crystal  space group  system  theory  bond distance r_W–C (bond with the largest elongation, ε_tensile = 12.5%) [Å]  bond distance r_W–C (bond with the largest elongation, ε_tensile = 15%) [Å]  bond distance r_W–C (bond with the largest elongation, ε_tensile = 17.5%) [Å]  bond distance r_W–C (bond with the largest elongation, ε_tensile = 20%) [Å]  bond distance r_W–C (bond with the largest elongation, ε_tensile = 22.5%) [Å]  bond distance r_W–C (bond with the largest elongation, ε_tensile = 25%) [Å]
WC  P-6m2, #187  WC-type, [2-1-10] tension under a constant hydrostatic tensile stress of 2 GPa, other stress components relaxed, stress and strain relative to the hydrostatic state  r2SCAN  2.293  2.312  2.333  2.354  2.375  2.392